crystal, space group, case, functional, computed energy gap [eV], experiment
ordered In0.6Ga0.4N, #166, constrained to the Sc3Ga2N5 lattice, DFT (PBE), 0.63, -
θ-Al2O3, C2/m, -, GLLB-SC, 8.00, band gap = 7.4 eV (θ)